{"compound": "Hg₃Zn₂Te₅", "space_group": "Imm2, orthorhombic", "system": "(100) facet, slab thickness = 6.7 Å", "method": "r2SCAN", "IP [eV]": 5.2}
{"compound": "Y₂VAsO₈", "space_group": "I4̄m2, tetragonal", "system": "(100) facet, slab thickness = 3.5 Å", "method": "HSE06", "IP [eV]": 8.2}